Simulation summary

Task: estimate the r2SCAN+rVV10 result for the band of the rock of CH2 bonded to C and N (mixed with the rock of CH3 bonded to C; one mode per cell) at the reacting site after the step (O)2Hf(NEtMe)2* + H2O → (O)2Hf(NEtMe)(OH)* + HNEtMe (earlier: Hf(NEtMe)4 binds at O-H and loses NEtMe as HNEtMe, then the grafted group loses NEtMe as HNEtMe to another O-H) on OH-terminated amorphous SiO₂ (4.1 OH nm⁻²) (1.5 nm² cell) (remark: such values missed their lab check in r2SCAN+rVV10; one small patch, and a learned potential made the glass; the product may have lower forms).
Answer: harmonic frequency ω 805 cm^-1 and harmonic band position after H → D exchange 594 cm^-1